Computed values

crystal  space group  system  functional  remark  result
U2RhC2  I4/mmm  Si substituting for C, 1 in 10  PBEsol+SOC  doubtful  density of states N(E) averaged over approximately EF ± 0.4 eV 1.784 states/eV per atom; total spin magnetic moment of the cell 5.089 Bohr magnetons; max. atomic spin moment ms 0.996 Bohr magnetons; maximum absolute site-resolved orbital moment m_orb 0.999 Bohr magnetons
Co3AgCu  Pm, monoclinic  gold incorporated on the copper sublattice (Au_Cu) (site 2 of 2), site fraction 1/8  GAM  -  density of states N(E) averaged over approximately EF ± 0.4 eV 1.062 states/eV per atom; DOS spin polarization near EF -74.96 %; total spin magnetic moment of the cell 42.84 Bohr magnetons; max. atomic spin moment ms 1.883 Bohr magnetons
Hf2Ta2SSe7  P3m1  neutral Hf vacancy (site 1 of 2), 36-atom cell, from the pure elements  r2SCAN  doubtful: it includes the strain energy of another functional's geometry  defect formation enthalpy ΔHf 7.21 eV
Cr3Si-type Nb3Pt  -  ruthenium incorporated on the platinum sublattice (Ru_Pt), 25% Ru substitution  r2SCAN  -  length of lattice vector a 5.165 Å; average distance from the dopant site to its 12 nearest neighbors 2.858 Å; atomic volume change ΔΩ/Ω0 -0.328 %
YNbSi  I4/mmm, tetragonal  (100)-oriented surface, film thickness 7.9 Å  r²SCAN+SOC  -  density of states N(E) averaged over approximately EF ± 0.2 eV 1.123 states/eV per atom
V5B6  Cmmm  Mn substituting for V (site 2 of 3), 1 in 20  r2SCAN  -  length of lattice vector a 2.963 Å; b 21.13 Å; c 3.027 Å; average distance from the dopant site to its 7 nearest neighbors 2.219 Å; atomic volume change ΔΩ/Ω0 -0.167 %
CoAuSn6  R-3, rhombohedral  aluminum incorporated on the cobalt sublattice (Al_Co), site fraction 1/4  HISS  -  density of states N(E) averaged over approximately EF ± 0.4 eV 0.334 states/eV per atom
V15W  Cmmm  neutral V vacancy (site 4 of 7), 32-atom cell, W-rich  PET-OMAD-S (machine-learned potential)  -  defect formation enthalpy ΔHf 2.43 eV